Calculated properties

Zr-Au compound ZrAu (space group Pmma, no. 51) by DFT (PBEsol) => volume per atom 18.9 A^3/atom
Al$_3$Si (aluminum silicide) (space group Pm-3m, no. 221) by r2SCAN+D3(BJ) (remark: doubtful) => N(E) within ~0.2 eV of E$_F$ 0.398 states/eV per atom, ⟨v$_F$⟩ 10.45 10⁵ m/s
Ba$_4$P$_2$IBr (space group P2/m, no. 10) by HSE06 hybrid DFT => theoretical electronic band gap 1.96 eV
AgCuTl$_2$S$_4$ (silver copper thallium sulfide) (space group I-42m, no. 121) by TPSSh => theoretical smallest direct gap 0.170 eV
In$_2$GeCl$_2$Br$_2$ (space group Immm, no. 71) by r2SCAN+rVV10 => min. optical phonon freq. at Γ (imag. as negative) -111.0 cm^-1
Sr-Au-Ga compound Sr$_4$AuGa (space group P4/mmm, no. 123) by HSE06 hybrid DFT => compression modulus 20 GPa
YScSe$_2$ (yttrium scandium selenide) (space group Cm, no. 8) by r2SCAN meta-GGA => unit-cell edge length a 6.717 Å, unit-cell edge length b 3.877 Å, c-axis length 7.205 Å, D$_{calc}$ 5.434 g/cm³, average distance from each atom to its closest neighbor 2.750 Å, average distance between Se and its 6 nearest neighbours 2.822 Å
GeSe (space group Cmc21) by r2SCAN+D3(BJ) => unit-cell edge length a 3.612 Å, unit-cell edge length b 13.99 Å, c-axis length 4.166 Å, D$_{calc}$ 4.784 g/cm³, average distance from each atom to its closest neighbor 2.377 Å, average distance between Ge and its 4 nearest neighbours 2.430 Å; vs observed: GeSe (orthorhombic, Pnma): density = 5.6 g/cm³ (298 K)
Ti-Mn-Rh-Pb compound TiMnRhPb (space group F-43m, no. 216) by HSE06 hybrid DFT (remark: doubtful) => theoretical electronic band gap 0.46 eV
In$_5$AlAs$_6$ (indium aluminum arsenide) (space group Pmm2, no. 25) by PET-OMAD-S (machine-learned potential) (remark: without LO-TO splitting) => highest optical phonon frequency at Γ 331 cm^-1
Y-Rh-Sn compound YRh$_2$Sn (space group I4/mmm, no. 139), +1.5% shear strain between [110] and [001] by r2SCAN meta-GGA => theoretical electronic band gap 0.00 eV
Al$_4$P$_3$Sb (space group P3m1, no. 156) by GFN1-xTB (tight binding) => min. optical phonon freq. at Γ (imag. as negative) 23.16 cm^-1
Lu$_2$ScBiO$_6$ (lutetium scandium bismuth oxide) (space group R3, no. 146) by AK13 => average high-frequency dielectric constant 4.610, isotropically averaged refractive index n(λ → ∞) 2.147, Δn (n$_e$ − n$_o$) -0.053
Hf$_2$MoTiN$_2$ (hafnium molybdenum titanium nitride) (space group Amm2, no. 38) by r2SCAN meta-GGA => E$_{form}$ -1.15 eV atom⁻¹
SeO3 (space group Pnna) by r2SCAN meta-GGA (remark: without LO-TO splitting) => highest optical phonon frequency at Γ 766 cm^-1
Sc-Zn-Cd compound Sc$_3$Zn$_2$Cd (space group P4/mmm, no. 123) by HSE06 hybrid DFT (remark: doubtful: it includes the strain energy of another functional's geometry) => E$_{form}$ -0.38 eV atom⁻¹
Ag2Zn (space group I4/mmm), -1.2% biaxial strain in the (100) plane by HSE12s (remark: doubtful) => E$_{strained}$ − E$_{unstrained}$ 1.164 meV per atom
Ta5Pt (space group Cmmm) by EAM (force field) => compression modulus 187 GPa
Al$_2$PAs (space group R-3m, no. 166), +1.6% biaxial strain in the (0001) plane by revTPSS => N(E) within ~0.2 eV of E$_F$ 0.324 states/eV per atom, E$_{strained}$ − E$_{unstrained}$ 3.808 meV per atom, average in-plane stress (tensile positive) 2.237 GPa
L12 Pt3Ag (space group Pm-3m), -1.6% uniaxial strain along [001] by rVV10 (remark: without LO-TO splitting) => highest optical phonon frequency at Γ 192 cm^-1
epsilon-Ni$_3$N, +2.4% biaxial strain in the (10-10) plane, other dimensions held by BEEF-vdW => N(E) within ~0.2 eV of E$_F$ 0.703 states/eV per atom, E$_{strained}$ − E$_{unstrained}$ 13.48 meV per atom, average in-plane stress (tensile positive) 8.273 GPa
Ti3NbPdPt (space group I4/mmm) by r2SCAN meta-GGA (remark: doubtful: the cell and its end members may not have kept one structure) => mixing energy relative to Ti$_3$NbPd$_2$ and Ti$_3$NbPt$_2$ in the P4/mmm structure -17.52 meV per atom
PbTe$_2$ (lead telluride) (space group I4/mcm, no. 140) by r2SCAN meta-GGA => unit-cell edge length a 7.051 Å, c-axis length 8.159 Å, D$_{calc}$ 7.572 g/cm³, average distance from each atom to its closest neighbor 2.988 Å, d$_{min}$(Pb–first shell) 3.405 Å, longest Pb bond length in the first coordination shell 3.405 Å
Ti2Pt2GeSi (space group R3m), -1.5% uniaxial strain along [0001] by r2SCAN meta-GGA => E$_{strained}$ − E$_{unstrained}$ 2.990 meV per atom, uniaxial tensile stress (negative in compression) -3.681 GPa
CsRbThGeS$_4$ (space group P2/m, no. 10) by mBEEF => effective mass of electrons 0.87 mₑ
FrRb$_3$I$_4$ (francium rubidium iodide) (space group Cmmm, no. 65), on the lattice of FrK3I4 by PBEsol+SOC => theoretical electronic band gap 3.39 eV
La-Zn-Cd compound LaZnCd (space group P6$_3$/mmc, no. 194) by LDA+SOC (remark: doubtful: it includes the strain energy of another functional's geometry) => E$_{form}$ -0.30 eV atom⁻¹
CaCd$_2$Zn$_2$S$_5$ (calcium cadmium zinc sulfide) (space group R3m, no. 160) by DFT (PBEsol) (remark: doubtful: the cell is unstable against strain in DFT) => elastic tensor component C$_{11}$ 70.47 GPa, elastic tensor component C$_{12}$ 58.52 GPa, elastic tensor component C$_{13}$ 42.10 GPa, elastic tensor component C$_{33}$ 111.9 GPa, elastic tensor component C$_{44}$ -65.01 GPa
Na2PbGeSe4 (space group Cm) by SevenNet-l3i5 (machine-learned potential) => min. optical phonon freq. at Γ (imag. as negative) 39.54 cm^-1
AgInSe2 (space group Pmn21) by LAK (remark: doubtful: it includes the strain energy of another functional's geometry) => E$_{form}$ -0.53 eV atom⁻¹; vs observed: AgInSe2 (I-42d): formation enthalpy = -241.8 kJ/mol
Nb-W-Al compound NbWAl (space group I4mm, no. 107), on the lattice of VWAl by rev-vdW-DF2 => N(E) within ~0.2 eV of E$_F$ 0.526 states/eV per atom, ⟨v$_F$⟩ 4.142 10⁵ m/s
Na$_4$KI$_5$ (sodium potassium iodide) (space group Immm, no. 71) by HSE06 hybrid DFT => volume per atom 36.5 A^3/atom